Simulation summary

According to optB88-vdW//rev-vdW-DF2, RuF4 adsorbed on Al-terminated RuAl(100) (remark: the same calculation in rev-vdW-DF2 missed its lab check on binding energies) has a harmonic free energy of adsorption at 10 Pa (200 °C) of -7.11 eV, a harmonic free energy of adsorption at 10 Pa (300 °C) of -6.81 eV and a harmonic free energy of adsorption at 10 Pa (400 °C) of -6.51 eV. At the CCSD(T)//ωB97X-D3(BJ) level, the gas-phase dissociative ionization e⁻ + HfCp → Hf⁺ + Cp + 2 e⁻ (remark: not checked against measurements; spin-contaminated; an atom's spin-orbit lowering may be too small) shows a thermochemical threshold energy at 0 K of 10.80 eV. According to r2SCAN on r2SCAN+rVV10 geometries, the reaction Si-N + HBr → Si-Br + H-N of one molecule with one Si-N bond in vitreous Si2N2O (at one 1.87 Å bond picked for a low product, with the attacked Si bonded to 1 O and 3 N, and the leaving N to 3 Si at angles of 89° and 153° to the bond) (remark: barely checked against measurements; a learned potential made the glass; probably about 0.2 eV too low, to judge by coupled cluster on molecules) has a transition-state energy (relative to the free gas and the empty glass) of 2.18 eV and an activation barrier (from the molecule's lowest state beside the bond) of 1.32 eV. At the optB88-vdW//r2SCAN+rVV10 level, the reaction ZrCl4 → ZrCl3* + Cl* at a full inhibitor layer of butanethiol (bound by BuSH → C4H9* + S* + ½ H2; 2.7 per nm²) on bare W(110) (1.48 nm² cell) (remark: not checked against measurements; the inhibitors move aside, over an unknown barrier) shows a reaction energy (from the separated reactants to the adsorbed products) of -0.96 eV. According to r2SCAN+rVV10, titanium-doped tetragonal-phase ZrO2 (P42/nmc), doping level 6.25% of cation sites (clamped to the polar phase's (001) plane at -3% biaxial strain, in its own lowest orientation, one quasi-random Zr30Ti2O64 cell) has an effective coordination number of Ti of 4.3, a mean bond length of Ti of 1.885 Å, an effective coordination number of Zr of 6.4, a mean bond length of Zr of 2.128 Å, an effective coordination number of O of 3.1 and a mean bond length of O of 2.109 Å. According to rev-vdW-DF2, the reaction NH2NH* → NH2N* + H* on Ir(211) (remark: not checked against measurements) has a reaction energy (each species adsorbed separately) of -0.36 eV. According to optB88-vdW//rev-vdW-DF2, the reaction Ru(CH2CHCH2)2(cod)* + O* → Ru(cyclo[CCH2CH2CHCHCH2CH2CH])(CH2CHCH2)2* + OH* on Ru(0001) (cod: 1,5-cyclooctadiene) (remark: the same calculation in rev-vdW-DF2 missed its lab check) has an activation barrier from the separately adsorbed reactants of 1.46 eV. According to PBEsol ΔSCF on r2SCAN+rVV10 geometries, a C atom (in C7H12NOZr; bonded to H, 2 C and Zr; one of 5 alike) of the adsorbed product of the step O-Zr(C5H5)(NMe2)2* + H2O → O-Zr(C5H5)(NMe2)(OH)* + HNMe2 (earlier: ZrCp(NMe2)3 binds at O-H and loses NMe2 as HNMe2) on α-cristobalite SiO2(101) with 4.9 Q³ silanols/nm² (coverage 0.61 per nm²) (remark: not checked against measurements; the product may have lower forms) has a core-level C 1s binding-energy shift (relative to C bonded to H, 2 C and Zr in gaseous ZrCp(NMe2)3) of 0.36 eV. According to r2SCAN, a Zn atom (neighbours O at 1.92, 1.97 and 1.98 Å; nearest metal Zn at 2.82 Å; 2.09 Å from the defect) at an O vacancy (charge +1; the missing O was bonded to 1 In, 1 Ga and 2 Zn; nearest metals Ga at 1.6 Å, Zn at 2.1 Å, In at 2.3 Å, Zn at 2.7 Å and Ga at 3.4 Å) in amorphous phase of InGaZnO4 (270 K/ps quench) (remark: not checked against measurements; a learned potential made the glass; the structure isn't a minimum in HSE06; the isotropic part lacks core polarization; this form is never the stable one in HSE06) has an isotropic ⁶⁷Zn hyperfine coupling of 101 MHz, a principal ⁶⁷Zn hyperfine value (smallest in size) of 92.0 MHz, a principal ⁶⁷Zn hyperfine value (middle in size) of 95.0 MHz and a principal ⁶⁷Zn hyperfine value (largest in size) of 115 MHz. At the scalar-relativistic ωB97M-V level, a two-atom system of uncharged As and Hf in free space (lowest electronic state found, classical scattering by the repulsive part of the potential, by centre-of-mass energy) (remark: not checked against measurements) shows a momentum-transfer cross section (at 100 eV) of 4.68 Å², a momentum-transfer cross section (at 300 eV) of 2.98 Å², a momentum-transfer cross section (at 1000 eV) of 1.68 Å² and a momentum-transfer cross section (at 3000 eV) of 0.942 Å². At the r2SCAN level, Mg on Hf's site next to interstitial H in HfO2 (Pca21) (in its lowest form at each charge) (remark: the pair may not be bound; not checked against measurements) shows a lowest principal value of the elastic dipole (positive if it expands the crystal) (charge -3, Fermi level at the valence band top) of 1.2 eV, a middle principal value of the elastic dipole (positive if it expands the crystal) (charge -3, Fermi level at the valence band top) of 12.2 eV and a highest principal value of the elastic dipole (positive if it expands the crystal) (charge -3, Fermi level at the valence band top) of 15.4 eV. According to r2SCAN+rVV10, a shorted MIM capacitor with a monoclinic (P21/c) HfO2(001) dielectric and W(110) electrodes (8 cation planes thick, clamped to the polar phase's lattice, twofold axis a along the polar phase's long axis, bcc W strained to fit the film, abrupt single-domain model) (remark: not checked against measurements) has an energy relative to the same capacitor with a polar film of 1 meV per formula unit and a part of the energy relative to the polar capacitor that comes from the two interfaces and the field of 0.39 J/m². According to harmonic transition-state theory on r2SCAN+rVV10//rev-vdW-DF2, the reaction SiBr4* → SiBr3* + Br* on Mo(321) (remark: the same calculation in rev-vdW-DF2 missed its lab check on barriers; it probably has a faster way to split; no saddle, as the path falls straight to the products; a reactant or product has no intact minimum) has a log10 of the backward rate constant in s⁻¹ (300 °C, per site at unit coverages) of -0.2. At the PBEsol + defect scattering theory level, a Fe substitutional on Si in NiSi (Pnma, orthorhombic) (remark: not checked against measurements; the functionals differ widely) shows a residual resistivity in the dilute limit (averaged over directions) of 17.7 μΩ cm per at.%. According to HSE06 on r2SCAN geometries, an O atom (bonded to 2 In and 1 Ga at 1.83 to 2.11 Å) in amorphous In-Ga-O with In:Ga = 2:1 (defect-free, quenched sample 1) (remark: such values missed their lab check; a learned potential made the glass) has a quadrupole coupling C_Q of ¹⁷O of 5.62 MHz. According to a collision-limit estimate on ωB97M(2)//PBE0-D3(BJ), the gas-phase reaction GaCl2(OH) → GaCl(OH) + Cl (remark: not checked against measurements) has a log10 of an upper bound on the high-pressure rate constant in s⁻¹ (200 °C) of -28.3, a log10 of an upper bound on the high-pressure rate constant in s⁻¹ (300 °C) of -20.5 and a log10 of an upper bound on the high-pressure rate constant in s⁻¹ (400 °C) of -15.0.